{"formula": "face-centered cubic Pt", "case": "shear strain of +1.2% between the [110] and [001] directions", "xc": "rev-vdW-DF2", "density of states within about 0.2 eV of the Fermi energy [states/eV per atom]": 1.845, "average band velocity magnitude at EF [10⁵ m/s]": 4.121, "free-carrier plasma energy averaged over all directions [eV]": 8.610, "(ρλ)_avg over directions [10⁻¹⁶ Ω m²]": 3.588, "elastic strain energy [meV atom⁻¹]": 0.465, "shear stress component [GPa]": 0.851, "measured": "unstrained Pt (Fm-3m): plasma energy = 5.1 eV"}
{"formula": "trigonal CNb2", "sg": "P-3m1", "xc": "DFT (LDA)", "ΔEf [eV atom⁻¹]": -0.53, "measured": "CNb2 (phase not stated): formation enthalpy = -45.4 kcal/mol, or -0.656 eV/atom (298 K)"}
{"formula": "rhombohedral Al2Ta3Ti3", "sg": "R32", "xc": "EAM (force field)", "average volume per atom [Å³ per atom]": 18.4}
{"formula": "tetragonal InZr", "sg": "P4/nmm", "xc": "DFT-r2SCAN", "density of states within about 0.2 eV of the Fermi energy [states/eV per atom]": 1.219, "average band velocity magnitude at EF [10⁵ m/s]": 3.201}
{"formula": "B3 OZn", "xc": "DFT-PBEsol", "polycrystalline Poisson's ratio ν (Hill average)": 0.377, "polycrystalline longitudinal sound velocity [km/s]": 5.867, "isotropic aggregate VS [km/s]": 2.609, "elastic-constant Debye temperature TD [K]": 384.5, "measured": "OZn (P63mc): Poisson's ratio = 0.34, longitudinal speed of sound = 6.4 km/s (300 K), transverse speed of sound = 2.86 km/s (298 K); OZn (wurtzite, P63mc): Debye temperature = 416 K (extrapolated to 0 K)"}
{"formula": "rocksalt PbTe", "sg": "Fm-3m", "case": "under biaxial strain of +0.5% in the (001) plane", "xc": "DFT-PBE", "calculated energy gap [eV]": 0.82, "measured": "unstrained PbTe (rock salt, Fm-3m): band gap = 0.31 eV (300 K)"}
{"formula": "hR3-CaSi2", "case": "uniaxial strain ε = -2.4% along [11-20]", "xc": "PET-OMat-S (machine-learned potential)", "elastic strain energy [meV atom⁻¹]": 4.704, "σ_uniaxial (tensile > 0) [GPa]": -2.837}
{"formula": "cubic Ag3Cl4Na", "sg": "Pm-3m", "xc": "DFT-r2SCAN", "calculated energy gap [eV]": 1.62}
{"formula": "tetragonal Pd2Si2Zr", "sg": "I4/mmm", "xc": "DFT-PBEsol", "ρ [g/cc]": 7.691, "average distance from each atom to its closest neighbor [angstrom]": 2.470, "lattice parameter a [angstrom]": 3.905, "lattice constant c [angstrom]": 10.20, "average of the 4 shortest interatomic distances from the Pd site [angstrom]": 2.411}
{"formula": "rocksalt PbSe", "sg": "Fm-3m", "case": "under biaxial strain of +0.75% in the (001) plane", "xc": "DFT-PBEsol", "remark": "doubtful: the gap is so narrow that the bands may be inverted", "conduction-band effective mass [m_e]": 0.10, "measured": "unstrained PbSe (NaCl type, Fm-3m): electron mass = 0.048 m_e (density-of-states, single valley)"}
{"formula": "hcp Zn", "sg": "P63/mmc", "case": "at 4 GPa", "xc": "DFT-PBEsol", "volume strain εV [%]": -4.562}
{"formula": "tetragonal AlB2N2P", "sg": "I-4m2", "xc": "DFT-PBEsol", "average volume per atom [Å³ per atom]": 9.3}